Computed values

Ti₂CoY₂N₅ (space group C2/m); r2SCAN meta-GGA; theoretical density: 5.83 g/cm^3; decomposition energy (negative if stable): 97 meV per atom; crystal binding energy relative to isolated atoms: 6.13 eV per atom; N(E_F): 0.16 per eV per atom
Hf6Ge (space group Pbcm); r2SCAN meta-GGA; theoretical density: 12.55 g/cm^3; decomposition energy (negative if stable): 150 meV per atom; crystal binding energy relative to isolated atoms: 6.17 eV per atom; N(E_F): 0.75 per eV per atom
Ti₅Zr₃Fe₃Li₄Na₉O₂₇ (space group P1); r2SCAN meta-GGA; atomic volume: 11.0 Å³/atom
W₇Mg₃N₁₂ (space group P3̄1m); DFT (PBEsol); atomic volume: 10.1 Å³/atom